## Al(CH3CH(CH2)CH3)3 adsorbed on Al/Ni-terminated NiAl(110) precovered with 2.4 Me-amd per nm², 1.64 nm² cell, Me-amd: N,N'-dimethylacetamidinate
RPBE//rev-vdW-DF2 results
remark: the same calculation in rev-vdW-DF2 missed its lab check on clean surfaces; it may split as it lands
chemisorption or physisorption energy (negative if bound): 0.66 eV

## Al(dmap)(CH3)2 adsorbed on Al-terminated θ-CuAl2(001) precovered with 3.3 dmap per nm², 1.83 nm² cell, dmap: 1-dimethylamino-2-propoxide
r2SCAN+rVV10//rev-vdW-DF2 results
remark: the same calculation in rev-vdW-DF2 missed its lab check on clean surfaces
chemisorption or physisorption energy (negative if bound): -0.62 eV